Simulation summary

Cl_O in a-InGaZnO4, original O-site coordination: Ga, Zn and In at 1.86, 1.97 and 2.21 Å, respectively
functional: HSE06 (relaxed in HSE06)
remark: a learned potential made the glass; not checked against measurements; one site in one model; includes a lasting rearrangement of the glass
reaction energy of filling the O vacancy (negative if favourable) (from ½Cl2, charge 0 when empty and +1 when filled, Fermi level at the conduction band minimum): -1.87 eV
reaction energy of filling the O vacancy (negative if favourable) (from ½Cl2, charge +2 when empty and +1 when filled, Fermi level at the conduction band minimum): -2.09 eV

one F atom replacing one O atom in amorphous In-Ga oxide (In:Ga atomic ratio 1:5), on a host O site, original nearest neighbours Ga (1.84 Å), Ga (1.87 Å) and In (2.09 Å)
functional: HSE06 (relaxed in HSE06)
remark: a learned potential made the glass; not checked against measurements; one site in one model; includes a lasting rearrangement of the glass
reaction energy of filling the O vacancy (negative if favourable) (from ½F2, charge 0 when empty and +1 when filled, Fermi level at the conduction band minimum): -4.52 eV